Relaxed structures from a DFT study of the reaction MoCl5 → MoCl4* + Cl* (dissociative adsorption) on bare Ir(111)

They can include metastable forms and reference structures, such as a clean host or a free molecule. Learned potentials proposed many of the starting structures, and made any amorphous part.

A slab (Cl5Ir64Mo, net moment 1 μB), relaxed in r2SCAN+rVV10 with the first 32 atoms held:
70
Lattice="10.8437 0 0 -5.4218 9.3909 0 0 0 27.5" pbc="T T F"
Ir 0 1.565 6
Ir 2.711 1.565 6
Ir 5.422 1.565 6
Ir 8.133 1.565 6
Ir -1.355 3.913 6
Ir 1.355 3.913 6
Ir 4.066 3.913 6
Ir 6.777 3.913 6
Ir -2.711 6.261 6
Ir 0 6.261 6
Ir 2.711 6.261 6
Ir 5.422 6.261 6
Ir -4.066 8.608 6
Ir -1.355 8.608 6
Ir 1.355 8.608 6
Ir 4.066 8.608 6
Ir 1.355 0.783 8.213
Ir 4.066 0.783 8.213
Ir 6.777 0.783 8.213
Ir 9.488 0.783 8.213
Ir 0 3.13 8.213
Ir 2.711 3.13 8.213
Ir 5.422 3.13 8.213
Ir 8.133 3.13 8.213
Ir -1.356 5.478 8.213
Ir 1.355 5.478 8.213
Ir 4.066 5.478 8.213
Ir 6.777 5.478 8.213
Ir -2.711 7.826 8.213
Ir 0 7.826 8.213
Ir 2.711 7.826 8.213
Ir 5.422 7.826 8.213
Ir 0.007 0.008 10.384
Ir 2.695 0.012 10.437
Ir 5.41 0.003 10.379
Ir 8.134 0.003 10.381
Ir 4.053 2.348 10.389
Ir 6.778 2.349 10.379
Ir -1.347 2.355 10.384
Ir 1.367 2.357 10.445
Ir -2.694 4.689 10.405
Ir 0.001 4.68 10.437
Ir 2.702 4.687 10.389
Ir 5.422 4.7 10.371
Ir -1.359 7.043 10.384
Ir 1.349 7.036 10.379
Ir 4.065 7.048 10.38
Ir -4.065 7.067 10.407
Ir 8.117 1.542 12.547
Ir 5.451 1.562 12.546
Ir 4.11 3.939 12.538
Ir 2.723 6.288 12.546
Ir 4.038 8.61 12.547
Ir -0.03 1.549 12.571
Ir -1.395 3.909 12.637
Ir 6.761 3.919 12.552
Ir 5.418 6.243 12.553
Ir -2.708 6.262 12.562
Ir -0.003 6.294 12.557
Ir -4.088 8.575 12.637
Ir -1.327 8.59 12.558
Ir 1.351 8.607 12.56
Ir 2.755 1.561 12.707
Ir 1.374 3.953 12.707
Mo 0.95 2.112 14.808
Cl -1.328 3.301 14.948
Cl -4.587 8.938 14.947
Cl 3.289 1.574 15.035
Cl 1.655 4.408 15.032
Cl 0.579 1.901 17.087

A slab (Cl5Ir64Mo, net moment 1.1 μB), relaxed in r2SCAN+rVV10 with the first 32 atoms held:
70
Lattice="10.8437 0 0 -5.4218 9.3909 0 0 0 27.5" pbc="T T F"
Ir 0 1.565 6
Ir 2.711 1.565 6
Ir 5.422 1.565 6
Ir 8.133 1.565 6
Ir -1.355 3.913 6
Ir 1.355 3.913 6
Ir 4.066 3.913 6
Ir 6.777 3.913 6
Ir -2.711 6.261 6
Ir 0 6.261 6
Ir 2.711 6.261 6
Ir 5.422 6.261 6
Ir -4.066 8.608 6
Ir -1.355 8.608 6
Ir 1.355 8.608 6
Ir 4.066 8.608 6
Ir 1.355 0.783 8.213
Ir 4.066 0.783 8.213
Ir 6.777 0.783 8.213
Ir 9.488 0.783 8.213
Ir 0 3.13 8.213
Ir 2.711 3.13 8.213
Ir 5.422 3.13 8.213
Ir 8.133 3.13 8.213
Ir -1.356 5.478 8.213
Ir 1.355 5.478 8.213
Ir 4.066 5.478 8.213
Ir 6.777 5.478 8.213
Ir -2.711 7.826 8.213
Ir 0 7.826 8.213
Ir 2.711 7.826 8.213
Ir 5.422 7.826 8.213
Ir 0 0.025 10.425
Ir 2.705 0.006 10.389
Ir 5.415 0.003 10.377
Ir -1.345 2.343 10.395
Ir 1.371 2.341 10.422
Ir 4.052 2.356 10.436
Ir 6.771 2.352 10.377
Ir -2.708 4.693 10.378
Ir 0.002 4.694 10.365
Ir 2.724 4.686 10.423
Ir 5.413 4.698 10.389
Ir -1.351 7.041 10.379
Ir 1.365 7.037 10.395
Ir 4.044 7.031 10.425
Ir 6.764 7.051 10.383
Ir 2.713 9.39 10.379
Ir 5.47 1.537 12.546
Ir -1.361 3.939 12.542
Ir 6.81 3.912 12.545
Ir -0.026 6.252 12.542
Ir -1.338 8.581 12.545
Ir -0.033 1.562 12.638
Ir 8.118 1.559 12.553
Ir 1.341 3.921 12.568
Ir -2.713 6.262 12.561
Ir 2.697 6.291 12.638
Ir 5.447 6.275 12.556
Ir -4.066 8.579 12.555
Ir 1.353 8.624 12.553
Ir 4.063 8.61 12.568
Ir 2.736 1.526 12.72
Ir 4.114 3.911 12.72
Mo 2.319 3.357 14.823
Cl 0.023 2.207 14.944
Cl 2.169 5.921 14.943
Cl 2.996 1.057 15.046
Cl 4.65 3.92 15.046
Cl 1.957 3.566 17.108

A slab (Cl5Ir64Mo, net moment 1.2 μB), relaxed in r2SCAN+rVV10 with the first 32 atoms held:
70
Lattice="10.8437 0 0 -5.4218 9.3909 0 0 0 27.5" pbc="T T F"
Ir 0 1.565 6
Ir 2.711 1.565 6
Ir 5.422 1.565 6
Ir 8.133 1.565 6
Ir -1.355 3.913 6
Ir 1.355 3.913 6
Ir 4.066 3.913 6
Ir 6.777 3.913 6
Ir -2.711 6.261 6
Ir 0 6.261 6
Ir 2.711 6.261 6
Ir 5.422 6.261 6
Ir -4.066 8.608 6
Ir -1.355 8.608 6
Ir 1.355 8.608 6
Ir 4.066 8.608 6
Ir 1.355 0.783 8.213
Ir 4.066 0.783 8.213
Ir 6.777 0.783 8.213
Ir 9.488 0.783 8.213
Ir 0 3.13 8.213
Ir 2.711 3.13 8.213
Ir 5.422 3.13 8.213
Ir 8.133 3.13 8.213
Ir -1.356 5.478 8.213
Ir 1.355 5.478 8.213
Ir 4.066 5.478 8.213
Ir 6.777 5.478 8.213
Ir -2.711 7.826 8.213
Ir 0 7.826 8.213
Ir 2.711 7.826 8.213
Ir 5.422 7.826 8.213
Ir -0.001 0.011 10.379
Ir 2.709 0.03 10.418
Ir 4.053 2.347 10.4
Ir 6.774 2.35 10.379
Ir -1.36 2.358 10.391
Ir 1.346 2.353 10.377
Ir -2.689 4.694 10.412
Ir -0.006 4.702 10.436
Ir 2.701 4.697 10.387
Ir 5.414 4.694 10.376
Ir -4.062 7.047 10.374
Ir -1.35 7.046 10.4
Ir 1.352 7.025 10.449
Ir 4.051 7.034 10.397
Ir -0.005 9.388 10.383
Ir 2.703 9.386 10.382
Ir -0.017 1.52 12.536
Ir 4.111 3.913 12.537
Ir 5.453 6.271 12.548
Ir 8.104 1.548 12.551
Ir 5.428 1.565 12.563
Ir -1.404 3.887 12.645
Ir 1.378 3.894 12.595
Ir 6.765 3.917 12.555
Ir -2.742 6.277 12.555
Ir 2.757 6.282 12.633
Ir -4.074 8.597 12.561
Ir -1.363 8.631 12.556
Ir 1.359 8.646 12.56
Ir 4.073 8.622 12.556
Ir 2.689 1.59 12.661
Ir -0.022 6.309 12.701
Mo 0.966 4.494 14.889
Cl 2.308 2.202 14.966
Cl -1.233 3.46 15.012
Cl 2.97 5.901 14.999
Cl -0.227 6.566 15.073
Cl 1.203 4.169 17.179

A slab (Cl5Ir64Mo, net moment 1 μB), relaxed in r2SCAN+rVV10 with the first 32 atoms held:
70
Lattice="10.8437 0 0 -5.4218 9.3909 0 0 0 27.5" pbc="T T F"
Ir 0 1.565 6
Ir 2.711 1.565 6
Ir 5.422 1.565 6
Ir 8.133 1.565 6
Ir -1.356 3.913 6
Ir 1.356 3.913 6
Ir 4.066 3.913 6
Ir 6.777 3.913 6
Ir -2.711 6.261 6
Ir 0 6.261 6
Ir 2.711 6.261 6
Ir 5.422 6.261 6
Ir -4.066 8.608 6
Ir -1.356 8.608 6
Ir 1.356 8.608 6
Ir 4.066 8.608 6
Ir 1.356 0.783 8.214
Ir 4.066 0.783 8.214
Ir 6.777 0.783 8.214
Ir 9.488 0.783 8.214
Ir 0 3.13 8.214
Ir 2.711 3.13 8.214
Ir 5.422 3.13 8.214
Ir 8.133 3.13 8.214
Ir -1.356 5.478 8.214
Ir 1.356 5.478 8.214
Ir 4.066 5.478 8.214
Ir 6.777 5.478 8.214
Ir -2.711 7.826 8.214
Ir 0 7.826 8.214
Ir 2.711 7.826 8.214
Ir 5.422 7.826 8.214
Ir 2.705 0.003 10.372
Ir -1.357 2.349 10.386
Ir 6.778 2.341 10.379
Ir 1.348 2.371 10.406
Ir 4.062 2.353 10.379
Ir -2.705 4.698 10.378
Ir 0.01 4.709 10.437
Ir 2.698 4.703 10.385
Ir 5.416 4.699 10.381
Ir -1.348 7.043 10.39
Ir 6.77 7.045 10.379
Ir 1.339 7.053 10.446
Ir 4.053 7.05 10.385
Ir 0.003 9.384 10.39
Ir 2.705 9.375 10.438
Ir 5.398 9.386 10.407
Ir 5.407 1.591 12.546
Ir 4.095 3.914 12.548
Ir 5.436 6.236 12.548
Ir -2.741 6.26 12.546
Ir -1.401 8.634 12.539
Ir 2.714 1.548 12.552
Ir -0.003 1.567 12.562
Ir 8.133 1.599 12.558
Ir -1.385 3.895 12.558
Ir 1.379 3.88 12.637
Ir 6.78 3.911 12.559
Ir 2.741 6.243 12.572
Ir -4.05 8.615 12.553
Ir 4.106 8.605 12.637
Ir -0.045 6.256 12.705
Ir 1.337 8.649 12.705
Mo 1.762 6.809 14.809
Cl 1.873 4.242 14.947
Cl 4.04 7.998 14.948
Cl -0.577 6.27 15.033
Cl 1.057 9.103 15.033
Cl 2.136 6.593 17.087

A slab (Cl5Ir64Mo, net moment 1 μB), relaxed in r2SCAN+rVV10 with the first 32 atoms held:
70
Lattice="10.8437 0 0 -5.4218 9.3909 0 0 0 27.5" pbc="T T F"
Ir 0 1.565 6
Ir 2.711 1.565 6
Ir 5.422 1.565 6
Ir 8.133 1.565 6
Ir -1.355 3.913 6
Ir 1.355 3.913 6
Ir 4.066 3.913 6
Ir 6.777 3.913 6
Ir -2.711 6.261 6
Ir 0 6.261 6
Ir 2.711 6.261 6
Ir 5.422 6.261 6
Ir -4.066 8.608 6
Ir -1.355 8.608 6
Ir 1.355 8.608 6
Ir 4.066 8.608 6
Ir 1.355 0.783 8.213
Ir 4.066 0.783 8.213
Ir 6.777 0.783 8.213
Ir 9.488 0.783 8.213
Ir 0 3.13 8.213
Ir 2.711 3.13 8.213
Ir 5.422 3.13 8.213
Ir 8.133 3.13 8.213
Ir -1.356 5.478 8.213
Ir 1.355 5.478 8.213
Ir 4.066 5.478 8.213
Ir 6.777 5.478 8.213
Ir -2.711 7.826 8.213
Ir 0 7.826 8.213
Ir 2.711 7.826 8.213
Ir 5.422 7.826 8.213
Ir 2.708 0.001 10.37
Ir 10.827 0.009 10.447
Ir 9.488 2.345 10.381
Ir 1.356 2.353 10.384
Ir 4.062 2.37 10.4
Ir 6.772 2.352 10.375
Ir -2.696 4.686 10.41
Ir 0.004 4.696 10.377
Ir 2.697 4.7 10.432
Ir 5.403 4.71 10.433
Ir -1.349 7.043 10.378
Ir 1.369 7.043 10.38
Ir 4.07 7.048 10.43
Ir 6.768 7.047 10.381
Ir 0.006 9.387 10.375
Ir 2.716 9.384 10.395
Ir 2.737 1.521 12.547
Ir 8.095 1.57 12.545
Ir -2.684 6.27 12.545
Ir 1.324 8.613 12.549
Ir 0.012 1.538 12.583
Ir 5.431 1.548 12.556
Ir -1.395 3.935 12.586
Ir 1.355 3.918 12.562
Ir 4.082 3.861 12.644
Ir 6.799 3.886 12.553
Ir -0.009 6.296 12.554
Ir -4.024 8.617 12.551
Ir -1.353 8.606 12.56
Ir 5.489 6.247 12.66
Ir 2.652 6.255 12.7
Ir 4.066 8.647 12.656
Cl 0.011 3.129 14.5
Mo 3.541 6.315 14.83
Cl 5.937 6.318 15.042
Cl 3.795 3.894 15.062
Cl 3.759 8.722 15.072
Cl 1.87 6.27 16.382

A slab (Cl5Ir64Mo, net moment 1.1 μB), relaxed in r2SCAN+rVV10 with the first 32 atoms held:
70
Lattice="10.8437 0 0 -5.4218 9.3909 0 0 0 27.5" pbc="T T F"
Ir 0 1.565 6
Ir 2.711 1.565 6
Ir 5.422 1.565 6
Ir 8.133 1.565 6
Ir -1.355 3.913 6
Ir 1.355 3.913 6
Ir 4.066 3.913 6
Ir 6.777 3.913 6
Ir -2.711 6.261 6
Ir 0 6.261 6
Ir 2.711 6.261 6
Ir 5.422 6.261 6
Ir -4.066 8.608 6
Ir -1.355 8.608 6
Ir 1.355 8.608 6
Ir 4.066 8.608 6
Ir 1.355 0.783 8.213
Ir 4.066 0.783 8.213
Ir 6.777 0.783 8.213
Ir 9.488 0.783 8.213
Ir 0 3.13 8.213
Ir 2.711 3.13 8.213
Ir 5.422 3.13 8.213
Ir 8.133 3.13 8.213
Ir -1.356 5.478 8.213
Ir 1.355 5.478 8.213
Ir 4.066 5.478 8.213
Ir 6.777 5.478 8.213
Ir -2.711 7.826 8.213
Ir 0 7.826 8.213
Ir 2.711 7.826 8.213
Ir 5.422 7.826 8.213
Ir -0.003 0.012 10.376
Ir 2.709 0.01 10.379
Ir 6.756 2.338 10.413
Ir -1.356 2.361 10.391
Ir 1.364 2.353 10.409
Ir 4.062 2.352 10.378
Ir -2.691 4.692 10.407
Ir -0.004 4.701 10.429
Ir 2.694 4.696 10.401
Ir 5.411 4.697 10.378
Ir 1.354 7.024 10.441
Ir 4.049 7.032 10.399
Ir 6.775 7.043 10.369
Ir -1.355 7.062 10.421
Ir -0.001 9.388 10.377
Ir 2.707 9.386 10.377
Ir 0.001 1.535 12.548
Ir 4.097 3.925 12.545
Ir 2.679 1.578 12.576
Ir 5.465 1.594 12.591
Ir 8.131 1.551 12.554
Ir -1.399 3.894 12.641
Ir 6.771 3.929 12.557
Ir -2.749 6.271 12.55
Ir 2.753 6.29 12.647
Ir 5.447 6.266 12.551
Ir -4.098 8.591 12.551
Ir -1.377 8.6 12.56
Ir 1.394 8.639 12.55
Ir 4.076 8.628 12.557
Ir 1.389 3.87 12.705
Ir -0.019 6.322 12.672
Cl 4.061 0.784 14.491
Mo 0.945 4.615 14.839
Cl -1.264 3.627 15.062
Cl 2.93 6.017 15.069
Cl -0.242 6.692 15.052
Cl 1.764 3.171 16.403

A slab (Cl5Ir64Mo, net moment 1.1 μB), relaxed in r2SCAN+rVV10 with the first 32 atoms held:
70
Lattice="10.8437 0 0 -5.4218 9.3909 0 0 0 27.5" pbc="T T F"
Ir 0 1.565 6
Ir 2.711 1.565 6
Ir 5.422 1.565 6
Ir 8.133 1.565 6
Ir -1.355 3.913 6
Ir 1.355 3.913 6
Ir 4.066 3.913 6
Ir 6.777 3.913 6
Ir -2.711 6.261 6
Ir 0 6.261 6
Ir 2.711 6.261 6
Ir 5.422 6.261 6
Ir -4.066 8.608 6
Ir -1.355 8.608 6
Ir 1.355 8.608 6
Ir 4.066 8.608 6
Ir 1.355 0.783 8.213
Ir 4.066 0.783 8.213
Ir 6.777 0.783 8.213
Ir 9.488 0.783 8.213
Ir 0 3.13 8.213
Ir 2.711 3.13 8.213
Ir 5.422 3.13 8.213
Ir 8.133 3.13 8.213
Ir -1.356 5.478 8.213
Ir 1.355 5.478 8.213
Ir 4.066 5.478 8.213
Ir 6.777 5.478 8.213
Ir -2.711 7.826 8.213
Ir 0 7.826 8.213
Ir 2.711 7.826 8.213
Ir 5.422 7.826 8.213
Ir -0.007 0.018 10.421
Ir 6.777 2.344 10.376
Ir 9.486 2.344 10.378
Ir 1.354 2.357 10.38
Ir 4.065 2.36 10.374
Ir -2.696 4.686 10.412
Ir 0.001 4.701 10.377
Ir 2.694 4.7 10.41
Ir 5.417 4.708 10.392
Ir -1.349 7.044 10.379
Ir 1.368 7.044 10.401
Ir 4.067 7.047 10.43
Ir 6.752 7.041 10.406
Ir -2.714 9.39 10.369
Ir 0.011 9.38 10.399
Ir 2.707 9.372 10.44
Ir 8.094 1.596 12.549
Ir 4.065 3.881 12.548
Ir -0.031 6.274 12.544
Ir 2.744 1.548 12.552
Ir 0.022 1.558 12.559
Ir 5.413 1.584 12.557
Ir -1.4 3.941 12.587
Ir 1.387 3.922 12.579
Ir 6.778 3.9 12.553
Ir 5.465 6.242 12.644
Ir -2.706 6.274 12.556
Ir -4.028 8.619 12.55
Ir -1.379 8.614 12.551
Ir 1.315 8.637 12.646
Ir 2.677 6.218 12.704
Ir 4.086 8.668 12.671
Cl 0.012 3.133 14.492
Mo 3.134 6.949 14.841
Cl 4.321 9.026 15.05
Cl 5.348 5.971 15.068
Cl 1.153 8.354 15.066
Cl 2.298 5.513 16.402

A slab (Cl5Ir64Mo, net moment 1 μB), relaxed in r2SCAN+rVV10 with the first 32 atoms held:
70
Lattice="10.8437 0 0 -5.4218 9.3909 0 0 0 27.5" pbc="T T F"
Ir 0 1.565 6
Ir 2.711 1.565 6
Ir 5.422 1.565 6
Ir 8.133 1.565 6
Ir -1.356 3.913 6
Ir 1.356 3.913 6
Ir 4.066 3.913 6
Ir 6.777 3.913 6
Ir -2.711 6.261 6
Ir 0 6.261 6
Ir 2.711 6.261 6
Ir 5.422 6.261 6
Ir -4.066 8.608 6
Ir -1.356 8.608 6
Ir 1.356 8.608 6
Ir 4.066 8.608 6
Ir 1.356 0.783 8.214
Ir 4.066 0.783 8.214
Ir 6.777 0.783 8.214
Ir 9.488 0.783 8.214
Ir 0 3.13 8.214
Ir 2.711 3.13 8.214
Ir 5.422 3.13 8.214
Ir 8.133 3.13 8.214
Ir -1.356 5.478 8.214
Ir 1.356 5.478 8.214
Ir 4.066 5.478 8.214
Ir 6.777 5.478 8.214
Ir -2.711 7.826 8.214
Ir 0 7.826 8.214
Ir 2.711 7.826 8.214
Ir 5.422 7.826 8.214
Ir 2.689 0.009 10.434
Ir 5.415 0.002 10.376
Ir -1.349 2.336 10.381
Ir 4.045 2.34 10.4
Ir 6.783 2.344 10.376
Ir 1.345 2.358 10.432
Ir -2.707 4.69 10.378
Ir 0.002 4.692 10.377
Ir 2.706 4.692 10.384
Ir 5.419 4.697 10.37
Ir -1.34 7.035 10.41
Ir 1.358 7.045 10.381
Ir 6.769 7.049 10.382
Ir 4.05 7.053 10.447
Ir 2.719 9.39 10.395
Ir 5.42 9.385 10.43
Ir 8.113 1.591 12.55
Ir 4.117 3.912 12.548
Ir -2.706 6.232 12.545
Ir 1.333 8.639 12.546
Ir 2.763 1.578 12.644
Ir 5.442 1.566 12.557
Ir -1.391 3.903 12.554
Ir 1.351 3.911 12.562
Ir 6.78 3.912 12.561
Ir 5.435 6.22 12.551
Ir -0.038 6.285 12.587
Ir 2.74 6.263 12.583
Ir -1.321 8.603 12.553
Ir -0.025 1.619 12.702
Ir -4.021 8.557 12.66
Ir 4.033 8.59 12.656
Cl 1.362 5.47 14.5
Mo 0.365 0.817 14.832
Cl -3.86 8.133 15.042
Cl 2.589 1.808 15.063
Cl 3.813 8.814 15.074
Cl -0.43 2.283 16.386
